Calculated properties

Q: What does r2SCAN meta-GGA give for a Pt-for-Ga substitution (PtGa) in CuAu-I ordered In0.5Ga0.5As (P-4m2, #115) (In and Ga in alternate (001) planes (the real alloy is mostly random), charge -1, atom: Ga with 4 As at 2.43 to 2.49 Å, 4.3 Å from the defect)?
A: The ground-state Bader charge of Ga is 0.66 e and the Bader charge difference Δq of Ga (defective minus pristine crystal) is -0.02 e.

Q: What does r2SCAN meta-GGA give for interstitial Ni in wurtzite GaN (P63mc) (charge 0, atom: Ga with 3 N at 1.87 to 2.27 Å and 1 Ni at 2.08 Å, 2.1 Å from the defect)?
A: The ground-state Bader charge of Ga is 1.35 e and the Bader charge difference Δq of Ga (defective minus pristine crystal) is -0.26 e.

Q: What does r2SCAN meta-GGA give for a Sb-for-Ga substitution (SbGa) in GaP (charge +2, atom: Ga with 4 P at 2.35 to 2.41 Å, 3.9 Å from the defect)?
A: The ground-state Bader charge of Ga is 0.80 e and the Bader charge difference Δq of Ga (defective minus pristine crystal) is 0.00 e.

Q: What does r2SCAN meta-GGA give for an extra Ga atom in amorphous Hf41Si11N48 (relaxed from the largest voids, mean over sites) (remark: a learned potential made the glass)?
A: The QTAIM charge of Ga at the saddle point of the hop with the smallest migration barrier is 0.09 e, the Ga Bader volume in the transition state for the lowest-barrier migration hop is 18.7 Å3, the magnetic moment on Ga at the transition state for the lowest-energy-barrier hop is 0.1 Bohr magnetons and the Ga nearest-neighbor distance in the transition state of the easiest hop is 1.95 Å.

Q: What does r2SCAN on r2SCAN+rVV10 geometries give for a surface Ga atom (bonded to 5 O, and to C of the adsorbate; 1.6 Å below the adsorbate-free surface's top heavy atom) beside the adsorbed product of the step O-GaMe2* → O-Ga(CH2)* + CH4 (earlier: GaMe3 binds at O-H and loses Me as CH4) on hydroxylated (010) face of beta-Ga2O3 bearing 5.8 terminal and 5.8 bridging OH groups per square nanometer (areal coverage of 0.73 per square nanometer) (remark: the product may have lower forms)?
A: The Bader charge on Ga in the ground state is 1.83 e and the Ga Bader charge (core-hole state, incl. hole charge) is 2.16 e.

Q: What does r2SCAN meta-GGA give for the Ga-vacancy pair (GaSb–VSb) in GaSb (charge state -1)?
A: The net atomic charge from Bader analysis for one Ga atom 1.7 Å from the center of the defect is 0.21 e, the net atomic charge from Bader analysis for one Ga atom 2.2 Å from the center of the defect is 0.00 e, the 2-atom average of the Ga net atomic charge (Bader) at 3.2 Å from the defect center is 0.23 e, the net atomic charge from Bader analysis for one Ga atom 3.3 Å from the center of the defect is 0.23 e, the net atomic charge from Bader analysis for one Sb atom 3.5 Å from the center of the defect is -0.30 e and the net atomic charge from Bader analysis for one Sb atom 3.7 Å from the center of the defect is -0.32 e.

Task: estimate the r2SCAN meta-GGA result for Ga migration by the interstitial mechanism in NbC (Fm-3m).
Answer: net atomic charge of Ga from Bader analysis, lowest-energy state -0.41 e, m_Ga, lowest-energy state 0 Bohr magnetons, ground-state relaxation volume 19.5 Å3, d_min(Ga-C) in the lowest-energy configuration 1.94 Å and d_min(Ga-Nb) in the lowest-energy configuration 2.44 Å

Task: estimate the r2SCAN meta-GGA result for the Ga-Si pair (GaAs–SiAs) in GaAs (charge state -1).
Answer: net atomic charge from Bader analysis for one Ga atom 4.2 Å from the center of the defect 0.51 e, 2-atom average of the As net atomic charge (Bader) at 5.2 Å from the defect center -0.66 e, 2-atom average of the As net atomic charge (Bader) at 5.3 Å from the defect center -0.67 e and net atomic charge from Bader analysis for one As atom 5.9 Å from the center of the defect -0.65 e

Task: estimate the r2SCAN meta-GGA result for Ga on Si's site next to interstitial Li in α-quartz SiO2 (P3221) (charge 0, atom: Ga with 4 O at 1.78 to 1.86 Å, part of the defect).
Answer: ground-state Bader charge of Ga 1.99 e

Task: estimate the r2SCAN (VASP) result for Ga substituting for Cd at the I2 intrinsic stacking fault on (0001) in hexagonal CdSe (P63mc, #186) (charge state +1).
Answer: gallium Bader net charge at the nearest site to the fault plane 1.1 e, distance from Ga on the site closest to the fault plane to its nearest Se neighbor 2.454 Å, off-center displacement of Ga at the site closest to the fault plane 0.00 Å, net atomic charge of Ga from Bader analysis, far from the fault 1.1 e, d_min(Ga–Se) far from the fault 2.454 Å and distance of the Ga atom from its ideal site in the bulk-like region far from the fault 0.00 Å

Task: estimate the r2SCAN (VASP) result for Ga_B at the (111) CTB in cubic BP (F-43m, #216) (rotation twin, q = 0).
Answer: gallium Bader net charge at the nearest site to the fault plane 0.7 e, distance from Ga on the site closest to the fault plane to its nearest P neighbor 2.196 Å, off-center displacement of Ga at the site closest to the fault plane 0.01 Å, net atomic charge of Ga from Bader analysis, far from the fault 0.8 e, d_min(Ga–P) far from the fault 2.194 Å and distance of the Ga atom from its ideal site in the bulk-like region far from the fault 0.00 Å

Task: estimate the r2SCAN meta-GGA result for Ga diffusing interstitially in cubic HfC (Fm-3m, #225).
Answer: net atomic charge of Ga from Bader analysis, lowest-energy state 0.72 e, m_Ga, lowest-energy state 0 Bohr magnetons, ground-state relaxation volume 19.4 Å3, d_min(Ga-C) in the lowest-energy configuration 2.01 Å and d_min(Ga-Hf) in the lowest-energy configuration 2.36 Å

Q: What does r2SCAN meta-GGA give for a Ga-for-C substitution (GaC) in orthorhombic Mo2C (Pbcn, #60)?
A: The Bader charge on Ga is -0.62 e, the Ga magnetic moment is 0 Bohr magnetons, the relaxation volume ΔV_rel is 14.0 Å3, the shortest Ga-Mo interatomic distance is 2.35 Å and the shortest Ga-C interatomic distance is 3.03 Å.